am-InGaZnO4, O atom (bonded to 1 In, 1 Ga and 1 Zn at 1.95 to 2.03 Å), defect-free, melt-quenched sample 2 | LAK on r²SCAN geometries (remark: such values missed their lab check; a learned potential made the glass; the sign means little, as η is near 1) | C_Q (e²qQ/h) of ¹⁷O: -4.45 MHz